Simulation summary

At the r²SCAN level, a (110) film of Zr2FeIn (about 9 Å thick (on the ordered crystal's own axes)) (remark: doubtful) shows an E_vac − E_F of 4.04 eV.
According to r²SCAN, ordered Ba0.5Sr0.5BiCuS3 [Amm2] has an onset energy of strong light absorption (abs. coeff. 10/μm) of 2.330 eV, a reflectance at 589 nm of 31.55 %, a refractive index at 589 nm of 3.549, a k (589 nm) of 0.216, a refractive index at 193 nm of 1.480 and a k (193 nm) of 1.972.
At the TM level, an In substitutional on Mg in Sr4Mg3 [Cmmm] (1 in 12) shows a D(E) averaged from about 0.4 eV below to about 0.4 eV above E_F of 1.083 states/eV per atom.
According to GGA-PBEsol, Sr2ZrPbO6 [R3] has a mean clamped-ion dielectric constant of 5.045, a direction-averaged n(0) of 2.246 and a Δn (n_e − n_o) of -0.038.
According to HSE06, Hf2IrSi2 [Immm] (remark: doubtful: it includes the strain energy of another functional's geometry) has an E_form of -1.05 eV per atom.
According to SevenNet-0 (machine-learned potential), Co6CuAg [Pmm2] has a Debye temperature from elastic constants of 367.8 K.
According to HSE06, a Sn substitutional on Ir in B2 IrAl [Pm-3m] (1 in 16) has an energy of substitution of 5.50 eV.
According to GGA-PBEsol, a (100) surface slab of SrPd2Sb2 (about 14 Å thick, with Pt for the outermost Pd) has a D(E) averaged from about 0.2 eV below to about 0.2 eV above E_F of 0.484 states/eV per atom.